Calculated properties

| Crystal | System | Functional | Remark | Result |
|---|---|---|---|---|
| InAlP2 (P-4m2) with C on 1.56% of the P sites (3.4×10²⁰ cm⁻³) | ordered alloy, periodic array of neutral dopants, at the undoped r2SCAN lattice, no spin-orbit coupling | TASK on r2SCAN geometries | not checked against measurements | ΔE of the lowest split CBM level (doped minus undoped) 0.016 eV; spectral weight of the lowest CBM-derived level 91 %; shift with doping of the next-to-lowest level of the split conduction band minimum (CBM) 0.092 eV; spectral weight of the second-lowest level of the split conduction band edge 7 % |
| InAlP2 (P-4m2) with 6.25% Se substitution for P (1.4×10²¹ cm⁻³) | ordered alloy, periodic array of neutral dopants, at the undoped r2SCAN lattice, no spin-orbit coupling | r2SCAN | not checked against measurements | ΔE of the lowest split CBM level (doped minus undoped) -0.247 eV; spectral weight of the lowest CBM-derived level 43 %; shift with doping of the next-to-lowest level of the split conduction band minimum (CBM) 0.058 eV; spectral weight of the second-lowest level of the split conduction band edge 50 % |
| diamond (Fd-3m) with Ga on 1.56% of the C sites (2.8×10²¹ cm⁻³) | periodic array of neutral dopants, at the undoped r2SCAN lattice, no spin-orbit coupling | TASK on r2SCAN geometries | not checked against measurements; its carriers are neither clearly free nor bound | ΔE of the lowest split CBM level (doped minus undoped) 0.070 eV; spectral weight of the lowest CBM-derived level 55 %; shift with doping of the next-to-lowest level of the split conduction band minimum (CBM) 0.127 eV; spectral weight of the second-lowest level of the split conduction band edge 37 % |
| AlN (P63mc) with Sn on 1.39% of the Al sites (6.7×10²⁰ cm⁻³) | periodic array of neutral dopants, at the undoped r2SCAN lattice, no spin-orbit coupling | TASK on r2SCAN geometries | not checked against measurements; the conduction band edge is ill-defined | doping-induced shift of the lowest sublevel of the split E_c (minority spin, ↓) -1.024 eV; weight of the conduction band minimum (CBM) state in its lowest split level, minority spin 24 %; ΔE on doping, 2nd-lowest split CBM level (minority spin) 0.155 eV; share of the conduction-band-edge spectral weight in its second-lowest split component (minority spin) 71 % |
| 2H polytype of MoS2 (P63/mmc) with antimony replacing 6.25% of the sulfur (2.3×10²¹ dopant atoms per cm³) | bulk layered crystal, periodic array of neutral dopants, at the undoped r2SCAN+rVV10 lattice, no spin-orbit coupling | r2SCAN on r2SCAN+rVV10 geometries | not checked against measurements; its carriers are neither clearly free nor bound | doping-induced shift of the lowest sublevel of the split E_c (minority spin, ↓) -0.016 eV; weight of the conduction band minimum (CBM) state in its lowest split level, minority spin 58 %; ΔE on doping, 2nd-lowest split CBM level (minority spin) 0.034 eV; share of the conduction-band-edge spectral weight in its second-lowest split component (minority spin) 16 %; shift on doping of the third-lowest level of the split conduction band edge (minority spin) 0.132 eV; w_3 of the split conduction band minimum (minority spin) 17 % |
| O-doped GaSb (F-43m, 6.25% of Sb sites substituted, 1.1×10²¹ cm⁻³) | periodic array of neutral dopants, at the undoped r2SCAN+rVV10 lattice, site symmetry 3m, no spin-orbit coupling | r2SCAN | not checked against measurements; another form is close in energy, and other methods may prefer it; its carriers are neither clearly free nor bound; the conduction band edge is ill-defined | ΔE of the lowest split CBM level (doped minus undoped) -1.056 eV; spectral weight of the lowest CBM-derived level 52 %; shift with doping of the next-to-lowest level of the split conduction band minimum (CBM) 0.701 eV; spectral weight of the second-lowest level of the split conduction band edge 26 %; energy shift upon doping of the third-lowest level of the split conduction band minimum 1.148 eV; w_3 of the split conduction band minimum 14 % |
| monoclinic β-Ga2O3 (C2/m) with 4.17% of the Ga atoms replaced by Te (1.6×10²¹ cm⁻³) | periodic array of neutral dopants, site beside 6 O, at the undoped r2SCAN lattice, site symmetry m, no spin-orbit coupling | TASK on r2SCAN geometries | not checked against measurements; another form is close in energy, and other methods may prefer it; the conduction band edge is ill-defined | doping-induced shift of the lowest sublevel of the split E_c (minority spin, ↓) -2.853 eV; weight of the conduction band minimum (CBM) state in its lowest split level, minority spin 18 %; ΔE on doping, 2nd-lowest split CBM level (minority spin) 0.321 eV; share of the conduction-band-edge spectral weight in its second-lowest split component (minority spin) 77 % |
| Ge:O (Fd-3m, [O] = 6.8×10²⁰ cm⁻³, 1.56% of Ge sites) | periodic array of neutral dopants, at the undoped r2SCAN lattice, site symmetry mm2, no spin-orbit coupling, conduction band edge taken at L | r2SCAN | not checked against measurements; another form is close in energy, and other methods may prefer it; its carriers are neither clearly free nor bound | ΔE of the lowest split CBM level (doped minus undoped) -0.115 eV; spectral weight of the lowest CBM-derived level 18 %; shift with doping of the next-to-lowest level of the split conduction band minimum (CBM) -0.009 eV; spectral weight of the second-lowest level of the split conduction band edge 10 %; energy shift upon doping of the third-lowest level of the split conduction band minimum 0.070 eV; w_3 of the split conduction band minimum 24 % |
| BP (F-43m) with O on 3.12% of the P sites (1.3×10²¹ cm⁻³) | periodic array of neutral dopants, at the undoped r2SCAN lattice, site symmetry 3m, no spin-orbit coupling | LAK on r2SCAN geometries | not checked against measurements | doping-induced shift of the lowest sublevel of the split E_c (minority spin, ↓) -0.131 eV; weight of the conduction band minimum (CBM) state in its lowest split level, minority spin 47 %; ΔE on doping, 2nd-lowest split CBM level (minority spin) 0.173 eV; share of the conduction-band-edge spectral weight in its second-lowest split component (minority spin) 38 %; shift on doping of the third-lowest level of the split conduction band edge (minority spin) 0.516 eV; w_3 of the split conduction band minimum (minority spin) 11 % |
| P-4m2 Si3Ge with 7.5×10²⁰ Ti atoms/cm³ occupying 6.25% of the Ge positions | ordered alloy, periodic array of neutral dopants, at the undoped r2SCAN lattice, no spin-orbit coupling | r2SCAN | not checked against measurements; the conduction band edge is ill-defined | ΔE of the lowest split CBM level (doped minus undoped) -0.153 eV; spectral weight of the lowest CBM-derived level 44 %; shift with doping of the next-to-lowest level of the split conduction band minimum (CBM) 0.285 eV; spectral weight of the second-lowest level of the split conduction band edge 42 % |
| Si:Ti (Fd-3m, [Ti] = 3.9×10²⁰ cm⁻³, 0.781% of Si sites) | periodic array of neutral dopants, at the undoped r2SCAN lattice, no spin-orbit coupling | TASK on r2SCAN geometries | not checked against measurements | ΔE of the lowest split CBM level (doped minus undoped) -0.088 eV; spectral weight of the lowest CBM-derived level 60 %; shift with doping of the next-to-lowest level of the split conduction band minimum (CBM) 0.130 eV; spectral weight of the second-lowest level of the split conduction band edge 22 %; energy shift upon doping of the third-lowest level of the split conduction band minimum 0.237 eV; w_3 of the split conduction band minimum 13 % |
| Ca-doped InAs (F-43m, 6.25% of In sites substituted, 1.1×10²¹ cm⁻³) | periodic array of neutral dopants, at the undoped r2SCAN+rVV10 lattice, no spin-orbit coupling | HSE06 on r2SCAN geometries | not checked against measurements | ΔE of the lowest split CBM level (doped minus undoped) -2.226 eV; spectral weight of the lowest CBM-derived level 7 %; shift with doping of the next-to-lowest level of the split conduction band minimum (CBM) 0.253 eV; spectral weight of the second-lowest level of the split conduction band edge 87 % |
| substitutionally W-doped Zn2SnO4 (P4122) (12.5% of Sn sites, 1.5×10²¹ cm⁻³) | periodic array of neutral dopants, at the undoped r2SCAN lattice, no spin-orbit coupling | TASK on r2SCAN geometries | not checked against measurements | lowest majority-spin CBM sublevel shift (doped minus undoped) -0.190 eV; spectral weight carried by the lowest component of the split majority-spin conduction band edge 7 %; 2nd-lowest majority-spin CBM sublevel shift (doped minus undoped) 0.130 eV; majority-spin spectral weight of the second-lowest level of the split bottom of the conduction band 89 % |
| Pb-doped 4H-SiC (P6₃mc, 1.56% of Si sites substituted, 7.6×10²⁰ cm⁻³) | periodic array of neutral dopants, site beside 4 C (hexagonal), at the undoped r2SCAN lattice, site symmetry 3m, no spin-orbit coupling | HSE06 on r2SCAN geometries | not checked against measurements; another form is close in energy, and other methods may prefer it | ΔE of the lowest split CBM level (doped minus undoped) -0.017 eV; spectral weight of the lowest CBM-derived level 29 %; shift with doping of the next-to-lowest level of the split conduction band minimum (CBM) 0.025 eV; spectral weight of the second-lowest level of the split conduction band edge 62 % |
| cubic In2O3 (space group Ia-3) in which Pb replaces 1.56% of the In atoms (4.8×10²⁰ cm⁻³) | periodic array of neutral dopants, site beside 6 O, at the undoped r2SCAN lattice, site symmetry 2, no spin-orbit coupling | TASK on r2SCAN geometries | not checked against measurements; another form is close in energy, and other methods may prefer it; its carriers are neither clearly free nor bound; the conduction band edge is ill-defined | ΔE of the lowest split CBM level (doped minus undoped) -0.238 eV; spectral weight of the lowest CBM-derived level 82 %; shift with doping of the next-to-lowest level of the split conduction band minimum (CBM) 0.811 eV; spectral weight of the second-lowest level of the split conduction band edge 17 % |
| MgZnO2 (Pmc2₁) containing 6.6×10²⁰ cm⁻³ Mo dopants on Mg sites (Mo occupancy of 3.12% of the Mg sites) | ordered alloy, periodic array of neutral dopants, at the undoped r2SCAN lattice, site symmetry 1, no spin-orbit coupling | TASK on r2SCAN geometries | not checked against measurements; another form is close in energy, and other methods may prefer it; dopant states pin the Fermi level, so the carrier count is an estimate | lowest majority-spin CBM sublevel shift (doped minus undoped) -0.523 eV; spectral weight carried by the lowest component of the split majority-spin conduction band edge 16 %; 2nd-lowest majority-spin CBM sublevel shift (doped minus undoped) -0.029 eV; majority-spin spectral weight of the second-lowest level of the split bottom of the conduction band 81 % |